Computed values

## Sr<sub>2</sub>(HSO<sub>4</sub>)<sub>2</sub>(SO<sub>4</sub>) (C2/c, monoclinic)
DD-r2SCANH with spin-orbit coupling results
DD-r²SCANH E<sub>g</sub>(min. direct) − E<sub>g</sub>(fundamental): 0.10 eV

## cubic perovskite MgCoH<sub>3</sub>
r²SCAN results
largest atom-resolved magnetic moment: 1.14 Bohr magnetons
volume magnetization μ<sub>0M</sub>: 0.00 T
energetic preference for ferromagnetism over the lowest-lying alternative ordering: -208 meV per magnetic atom